First-principles data

compound; system; functional; shortest Sn–As bond length, q = -2 [angstrom]; Sn dopant offset from the lattice site at q = -2 [angstrom]
alpha-As2Se3; Sn dopant on a Se site, 4e position, CN = 2 (As), average neighbour distance 2.41 Å; HSE06; 2.76; 0.55